Computed values

Compound, Symmetry, Case, Method, Remark, Net spin moment of the cell [μB], Largest spin moment on one atom [μB]
lanthanum iron garnet (Fe₅La₃O₁₂), -, "Sr at the La position, 1 of 12 replaced", r2SCAN+rVV10, -, 99, 4.117
orthorhombic calcium zirconate, "Pnma, orthorhombic", "Ti at the Ca position, 1 of 8 replaced", DFT-PBEsol, -, 1.949, 1.150
MgAl2O4, Cmcm, "Ni substituting for Al, 1 in 20", TM, -, 1, 0.800
hexagonal NaLiTe (sodium lithium telluride), "P6̄2m, hexagonal", "I at the Te position (next to 6 Li and 3 Na), 1 of 9 replaced", DFT-PBEsol, doubtful, 0.164, 0.003